At the r²SCAN level, the complex formed by a Be dopant on a Si site and a Be dopant on a Si site in 4H-silicon carbide (ground-state structure at each charge state q) (remark: the pair may not be bound; not checked against measurements) shows a lowest principal value of the elastic dipole (positive if it expands the crystal) (charge -2, Fermi level at the valence band top) of -10.6 eV, a middle principal value of the elastic dipole (positive if it expands the crystal) (charge -2, Fermi level at the valence band top) of -0.7 eV and a highest principal value of the elastic dipole (positive if it expands the crystal) (charge -2, Fermi level at the valence band top) of 7.8 eV.